Calculated properties

added fluorine atom in amorphous Ru₇₀Ta₃₀, mean over cells by r²SCAN (remark: not checked against measurements; the glass itself settled at a site, which makes this unsure; a most stable site has a host atom moved to another place, and a lower one may have been missed; a learned potential made the glass) -> zero-point energy correction to E_sol at the most stable site, F₂(g) reference 0.02 eV